Computed values

| Compound | Symmetry | Case | Method | Remark | Result | measured |
|---|---|---|---|---|---|---|
| monoclinic Mg4(BH4)(BO3)2F | C2/c | - | hybrid DFT (HSE06) | - | calculated least direct gap 6.88 eV | - |
| orthorhombic WAsBr | Pnma | - | DFT-PBEsol | - | energy of formation -0.10 eV/atom | - |
| MnN | P63/mmc | - | DFT (r2SCAN) | - | energy of formation -0.46 eV/atom | - |
| monoclinic YGe3N3 | C2 | - | DFT (r2SCAN) | - | density 5.29 g/cm³; energy above competing phases 163 meV/atom; cohesive energy 4.78 eV/atom; states at Fermi level 0.05 per eV per atom | - |
| monoclinic TiSbO2 | C2/c | treated as non-magnetic | r2SCAN+U+rVV10 | - | volume 16.0 Å³/atom | - |
| monoclinic Ca2MnVO4 | P2/m | - | r2SCAN+U | - | volume 11.9 Å³/atom | - |
| Cs4Pb8Sn | I4mm | start: r²SCAN | derived from DFT (r2SCAN) | - | band gap of the r2SCAN run from which G0W0 starts 0.99 eV | - |
| cubic ZnMo2O4 | Fd-3m | - | r2SCAN+U | not an altermagnet | spin polarisation of a current along its best direction 0.00 %; largest altermagnetic splitting 0.00 eV; mean altermagnetic splitting 0.000 eV | - |
| CuAlSi2N4 | I-4 | - | DFT (r2SCAN) | - | energy of formation -1.07 eV/atom | - |
| tetragonal SiO2 | I-42d | - | DFT (r2SCAN) | - | energy of formation -3.01 eV/atom | SiO2 (phase not stated): formation enthalpy -910.7 kJ/mol (298 K) |
| triclinic Bi2FeTe5 | P1 | - | r2SCAN+rVV10 | - | largest atomic moment 3.11 μB; magnetisation 0.00 T; lead of parallel spins over the best other order -240 meV per magnetic atom | - |
| Nd2CoMnO6 | P21/c | - | r2SCAN+U | - | energy above competing phases -63 meV/atom | - |
| Bi2O3 | R-3c | - | DFT (r2SCAN) | - | energy of formation -1.24 eV/atom | Bi2O3 (P21/c): formation enthalpy -138 kcal/mol, or -1.2 eV/atom (298 K) |
| CoCrZrO5 | P-1 | - | r2SCAN+U | - | largest atomic moment 2.61 μB; magnetisation 0.28 T; size of the spin polarisation at Fermi level 100 %; lead of parallel spins over the best other order -11 meV per magnetic atom | - |
| monoclinic AgMgF4 | Cc | - | DFT (r2SCAN) | - | energy of formation -2.55 eV/atom | - |
| monoclinic NdAlBi2 | P21/c | - | r2SCAN+rVV10 | - | volume 28.8 Å³/atom | - |